Simulation summary

1. Ca3MgTe4 [Pm-3m]: DFT (r2SCAN) longitudinal speed of sound in a polycrystal 4.222 km/s, transverse speed of sound in a polycrystal 2.491 km/s, elastic Debye temperature 261.0 K
2. Al3BSb3As [Amm2, orthorhombic]: DFT (PBEsol) longitudinal speed of sound in a polycrystal 5.093 km/s, transverse speed of sound in a polycrystal 2.907 km/s, elastic Debye temperature 330.6 K
3. Zr6CuGa [Pm-3, cubic]: SevenNet-l3i5 (machine-learned potential) longitudinal speed of sound in a polycrystal 4.265 km/s, transverse speed of sound in a polycrystal 1.886 km/s, elastic Debye temperature 232.0 K
4. Mg4ZnS2Te2Se [Cm]: DFT (PBEsol) longitudinal speed of sound in a polycrystal 4.452 km/s, transverse speed of sound in a polycrystal 2.153 km/s, elastic Debye temperature 242.3 K
5. Ca6HfSe7S [I4mm, tetragonal]: DFT (PBEsol) longitudinal speed of sound in a polycrystal 4.523 km/s, transverse speed of sound in a polycrystal 2.682 km/s, elastic Debye temperature 298.8 K
6. CdZn5STe3Se2 [Cm, monoclinic]: DFT (PBEsol) longitudinal speed of sound in a polycrystal 3.947 km/s, transverse speed of sound in a polycrystal 2.057 km/s, elastic Debye temperature 233.3 K
7. HfCuZn2 [F-43m, cubic]: PET-OMat-S (machine-learned potential) longitudinal speed of sound in a polycrystal 4.018 km/s, transverse speed of sound in a polycrystal 1.922 km/s, elastic Debye temperature 259.0 K
8. half-Heusler LiAlGe: PET-OMAD-S (machine-learned potential) longitudinal speed of sound in a polycrystal 5.900 km/s, transverse speed of sound in a polycrystal 3.613 km/s, elastic Debye temperature 456.5 K